First-principles data

bare monoclinic-phase ZrO2 (-111) substrate, surface Zr atom (bonded to 6 O, and to F of the adsorbate; 0.9 Å below the adsorbate-free surface's top heavy atom; one of 3 alike) beside reacted WF6 (split into F5W (on O and Zr) and F (on Zr)), θ = 0.75 nm⁻² by PBEsol ΔSCF on r²SCAN+rVV10 geometries (remark: its lab check passed, but had no case like this; other products may be lower; less sure for a transition metal in a compound) -> Zr 3d5/2 CLS relative to the substrate component 0.25 eV